Simulation summary

a (1 1 0)-oriented V2NiCu surface (No. 123) (3.5 Å thick layer) was studied in HSE06, where its work function Φ equals 4.04 eV.
a (0 1 0)-oriented TiV2WN2 surface (No. 44) (4.2 Å thick layer) was studied in HSE06 (remark: doubtful), where its work function Φ equals 3.75 eV.
Within PBEsol, a (1 0 0)-oriented BaZn2AlSn surface (No. 107) (6.9 Å thick layer) is found to have a work function Φ of 3.64 eV.
a (1 0 0)-oriented Fe3PtNi2 surface (No. 51) (5.5 Å thick layer) was studied in BEEF-vdW, where its work function Φ equals 5.00 eV.
Within BEEF-vdW, a (10-11)-oriented Y3Pd3Ag2 surface (No. 193) (11.0 Å thick layer) is found to have a work function Φ of 3.72 eV.
Within r2SCAN, a (1 0 0)-oriented TaCo3 surface (No. 139) (5.4 Å thick layer) is found to have a work function Φ of 4.41 eV.
a (1 0 0)-oriented Ba2O surface (No. 129) (7.6 Å thick layer) was studied in r2SCAN, where its work function Φ equals 2.07 eV.
a (1 1 0)-oriented MoAl surface (No. 227) (4.4 Å thick layer) was studied in LDA, where its work function Φ equals 4.91 eV.
Within HISS, the (110) surface of In2GaSb3 (C2/m) (8.6 Å film) is found to have a work function Φ of 4.58 eV.
Within optPBE-vdW, a (1 0 0)-oriented CeCoGe3 surface (No. 107) (8.5 Å thick layer) is found to have a work function Φ of 4.13 eV.
Within PBEsol, a (10-10)-oriented Sc2AuAl3 surface (No. 194) (4.6 Å thick layer) is found to have a work function Φ of 3.68 eV.
a (11-20)-oriented HfZrAsP surface (No. 187) (7.4 Å thick layer) was studied in PBEsol, where its work function Φ equals 4.04 eV.
Within HSE06, a thin film exposing the (100) face of SrIn2Bi (thickness ≈ 10 Å, indices referred to the ordered cell, Ga substituted for the outermost In) is found to have a work function Φ of 3.47 eV.
Within vdW-DF3-opt1, a (1 0 0)-oriented YNi2Al2 surface (No. 139) (7.9 Å thick layer) is found to have a work function Φ of 4.17 eV.
Within r2SCAN+SOC, a (0 1 0)-oriented Zr2TiN surface (No. 71) (8.1 Å thick layer) is found to have a work function Φ of 3.26 eV.
a (0 1 0)-oriented V4W5 surface (No. 12) (4.3 Å thick layer) was studied in HSE06, where its work function Φ equals 4.76 eV.